Simulation summary

When Ag₂GeTe₂S [Cmc2₁] is calculated with r2SCAN+rVV10, the ρ_calc is 5.82 g/cm^3, the ΔE vs. competing phases is 59 meV per atom and the cohesive energy is 3.17 eV/atom. When ordered Hf₀.₅Zr₀.₅C [P4/mmm] is calculated with r2SCAN, the ρ_calc is 9.54 g/cm^3, the ΔE vs. competing phases is 5 meV per atom, the cohesive energy is 7.88 eV/atom and the DOS(EF) is 0.12 per eV per atom. We ran r2SCAN+rVV10 on InSbS₄ [P2/m] and found that its ρ_calc is 4.39 g/cm^3, its ΔE vs. competing phases is 68 meV per atom and its cohesive energy is 3.33 eV/atom. When CsBaPS₄ [Pnma] is calculated with r2SCAN, the ρ_calc is 3.47 g/cm^3, the ΔE vs. competing phases is -43 meV per atom and the cohesive energy is 3.99 eV/atom.